Compound, Functional, Remark, ΔH_f [eV atom⁻¹]
beta-alumina (NaAl11O17), revPBE+D3, -, -2.88
iseite (Mn2Mo3O8), PBE+D3, D3 may have made this false, -1.83